Calculated properties

Formula, Method, Energy difference ΔE with respect to the starting configuration [eV]
"Si: the Si(001) surface with 3 Ge and 1 Si added, structure a57764", PBEsol, -0.76
"HfO2: the (−111) surface of monoclinic HfO2 with 5 F and 1 H added, and 2 O removed, structure 5d88cf", PBEsol, -0.41